Simulation summary

1. YRh2Bi2 in Pmmn, neutral Bi self-interstitial, supercell size: 30 atoms: MS1 average DOS within approximately ±0.4 eV of the Fermi level 0.525 states/eV per atom
2. Cu2SnBr6 in R-3, sheet, 1 layer: PET-OMAD-S+D3(BJ) (machine-learned potential) cleavage energy 0.4 J/m^2
3. Sn3GeSi10 in Cm, Si-site Ga (site 9 of 10), sublattice concentration 1/50: DFT-r2SCAN unit-cell parameter a 13.38 Å, lattice constant b 3.977 Å, lattice parameter c 12.18 Å, doped-site bond distance d_avg, averaged over the 4 nearest neighbours 2.417 Å, relative change in volume per atom 0.158 %
4. LaOAt, O-site Se in a sheet, sublattice concentration 1/8: DFT-HSE06 ionization potential (IP) 6.4 eV
5. SiBi3O7 in P6_3: DFT (LDA) average DOS within approximately ±0.4 eV of the Fermi level 0.445 states/eV per atom
6. Ru3RhCo3 in R3m: PET-OMat-S (machine-learned potential) C44 116.4 GPa, Poisson's ratio (Voigt–Reuss–Hill average) 0.255, longitudinal sound speed in the polycrystalline material 6.074 km/s, speed of sound (shear waves, polycrystal) 3.483 km/s, θ_D^el 493.0 K
7. orthorhombic perovskite NaFeF3(100) surface, 11.3 Å thin film: MACE-MPA-0 (machine-learned potential) surface energy per unit area 0.5 J/m^2
8. Ru2CuZn9 in P4/mmm, neutral antisite Cu on the Zn sublattice (site 3 of 4), supercell size: 48 atoms: DFT-r2SCAN average DOS within approximately ±0.4 eV of the Fermi level 0.386 states/eV per atom
9. Ti2Pt2InBi(110) surface in I-42d, 8.8 Å thin film: DFT-PBEsol E_vac − E_F 4.2 eV
10. L10 NiMn: r2SCAN+rVV10 total magnetic moment per atom 2.4 μB/atom
11. Zn3Sb2 in P-1, Sb-site S (site 2 of 2), sublattice concentration 1/12: vdW-DF3-opt1 (remark: doubtful: it includes the strain energy of another functional's geometry) ΔE_sub -0.7 eV
12. MoCo2(10-10) surface in P6_3/mmc, 12.0 Å thin film: DFT-HSE06 total magnetic moment per atom 1.4 μB/atom
13. pyrochlore Eu2Sn2O7, O-site N (next to 4 Eu), sublattice concentration 1/28: DFT-PBEsol ΔE_sub 4.6 eV
14. Ta3Pd(100) surface in Cmmm, 8.6 Å thin film: HSE12s average DOS within approximately ±0.2 eV of the Fermi level 0.808 states/eV per atom
15. FrTlCl3 in R-3, Fr-site Rb, sublattice concentration 1/6: PBE0-1/3 calculated energy of the lowest unoccupied state relative to the highest occupied state 3.579 eV
16. MgCu2GeTe4 in I-42m, Hg substituting for Cu, 1 in 10: DFT-HSE06 calculated largest gap near E_F 0.736 eV, calculated energy of the lowest unoccupied state relative to the highest occupied state 0.000 eV
17. Sr4PtAg in P4/mmm, neutral Pt self-interstitial, 24-atom host supercell, chemical potentials taken from the elemental phases: DFT-PBEsol energy of formation -1.7 eV
18. beta-Nb2C in P-31m, C-site N (site 2 of 2), sublattice concentration 1/9: rVV10 average DOS within approximately ±0.4 eV of the Fermi level 0.455 states/eV per atom
19. Hf11WO3 in P1, far configuration: DFT-r2SCAN (remark: doubtful: it includes the strain energy of another functional's geometry) pair interaction energy E_int (negative values indicate attraction) -0.016 eV
20. Ag4Ga4Se7S in P1: SevenNet-0 (machine-learned potential) shear modulus (VRH average) 13.62 GPa, E_VRH 37.25 GPa, highest Γ-point phonon frequency of the simulation cell 295.0 1/cm, mixing energy relative to AgGaS2 and AgGaSe2 in the Pna21 structure 0.879 meV atom⁻¹, Poisson's ratio (Voigt–Reuss–Hill average) 0.367, longitudinal sound speed in the polycrystalline material 3.501 km/s
21. KRbReBr6 in F-43m: LDA (VWN) (remark: not the ground state) largest on-site spin moment 1.869 Bohr magnetons
22. Zr6FeCo5 in Cmmm: PET-OMat-S (machine-learned potential) heat of formation -0.3 eV per atom
23. V2O3F3 in P1, vanadium-site Nb (site 1 of 4), sublattice concentration 1/12: DFT-PBEsol calculated largest gap near E_F 1.295 eV, calculated energy of the lowest unoccupied state relative to the highest occupied state 0.120 eV
24. BaRhCu2(11-20) surface in R-3m, 8.5 Å thin film: DFT-r2SCAN ⟨d_NN⟩ 2.586 Å, slab thickness between the outermost nuclei 6.745 Å, minimum interatomic distance 2.429 Å